DFT results

Q: What does LAK on r2SCAN geometries give for an O atom (neighbours Zn at 1.94 Å (which has 4 O), In at 2.07 Å (6 O), In at 2.18 Å (6 O), In at 2.34 Å (6 O); 3.59 Å from the defect) at an O vacancy (charge +2; the missing O was bonded to 2 Ga and 1 Zn; nearest metals Zn at 1.9 Å, Ga at 2.1 Å, Ga at 2.7 Å, In at 3.6 Å and Ga at 3.8 Å) in amorphous form of InGaZnO₄ (remark: such values missed their lab check; a learned potential made the glass; includes a lasting rearrangement of the glass)?
A: The quadrupole coupling C_Q of ¹⁷O is -2.22 MHz and the field-gradient asymmetry η is 0.27.

Task: estimate the r²SCAN result for an O atom (bonded to 2 In and 1 Ga; to 2 In, 1 Ga and 1 Zn without the defect; 3.05 Å from the defect) at interstitial H (charge -1; as a hydroxyl; nearest metals Zn at 2.5 Å, In at 2.6 Å, Ga at 2.6 Å, Zn at 2.6 Å and Zn at 2.7 Å) in amorphous oxide with a metal composition of In:Ga:Zn = 2:1:2 (remark: such values missed their lab check; a learned potential made the glass; it may ionize in a larger cell; metals trap two of the electrons, and in HSE06 such forms are almost never as stable as charge +1).
Answer: quadrupole coupling C_Q of ¹⁷O 4.46 MHz and field-gradient asymmetry η 0.60

Q: What does LAK on r2SCAN geometries give for an O atom (bonded to 2 In and 2 Zn; 3.91 Å from the defect) at interstitial H (charge +1; as a hydroxyl; nearest metals Zn at 2.2 Å, Zn at 2.4 Å, Zn at 2.5 Å, Ga at 2.5 Å and In at 2.7 Å) in amorphous oxide with a metal composition of In:Ga:Zn = 1:1:2 (remark: such values missed their lab check; a learned potential made the glass; the sign means little, as η is near 1)?
A: The quadrupole coupling C_Q of ¹⁷O is 1.70 MHz.

Task: estimate the LAK on r2SCAN geometries result for an O atom (bonded to 1 In and 3 Zn; to 1 In and 2 Zn without the defect; 3.77 Å from the defect) at interstitial H (charge -1; as a hydroxyl; nearest metals Zn at 2.4 Å, Zn at 2.4 Å, In at 2.5 Å, In at 2.6 Å and Zn at 3.4 Å) in a-InZnO (In:Zn = 1:3) (remark: such values missed their lab check; a learned potential made the glass; it may ionize in a larger cell; metals trap two of the electrons, and in HSE06 such forms are almost never as stable as charge +1).
Answer: quadrupole coupling C_Q of ¹⁷O -1.89 MHz

Task: estimate the HSE06 on r2SCAN geometries result for an O atom (bonded to 2 Ga and 1 Zn; 3.64 Å from the defect) at interstitial H (charge -1; as H on metal; nearest metals Zn at 1.7 Å, Ga at 1.9 Å, Ga at 2.5 Å, Ga at 2.8 Å and Zn at 3.1 Å) in amorphous oxide with a metal composition of In:Ga:Zn = 1:2:1 (remark: such values missed their lab check; a learned potential made the glass; usually not the lowest form at this charge; includes a lasting rearrangement of the glass).
Answer: quadrupole coupling C_Q of ¹⁷O 5.64 MHz